Computed values

- BaNi2HfO6 in Pmna: r2SCAN+U volume 12.3 Å³/atom
- Na2Ti2NbTe5 in Pmm2: r2SCAN energy above competing phases 48 meV/atom, states at Fermi level 0.21 per eV per atom
- Sc3Ru4Zn5 in P-3m1: r2SCAN (remark: the magnetic order is undecided) largest atomic moment 0.18 μB, magnetisation 0.03 T, size of the spin polarisation at Fermi level 10 %, lead of parallel spins over the best other order 1 meV per magnetic atom
- CuCoCr3Te6 in P312: r2SCAN volume 22.9 Å³/atom
- VCrCo2Si2 in Pmc21: r2SCAN+DMFT at 600 K with a fixed double counting magnetic ions' share of the states at the poorer edge of the gap by DMFT, taken as 0 if there is no gap or a wide band sets it 0.00 %
- MgCr2S4 in Fd-3m: r2SCAN magnetic moment 0.86 μB/atom
- Fe21Al8O40 in P1: r2SCAN+U computed band gap 1.02 eV
- phosphorus pentoxide in C2/m: HSE06 computed band gap 7.21 eV [lab value: P2O5 (amorphous): optical gap = 8.6 eV (UV absorption edge)]
- NiInO3 in R3: r2SCAN+U largest atomic moment 1.66 μB, magnetisation 0.21 T, lead of parallel spins over the best other order 3 meV per magnetic atom
- Cu4NiO5 in C2/c: r2SCAN+U formation energy -0.87 eV/atom
- copper(II) selenide in P2_1/c: HSE06 computed band gap 0.25 eV
- NbNi2As3 in C2/m: r2SCAN+rVV10 formation energy -0.36 eV/atom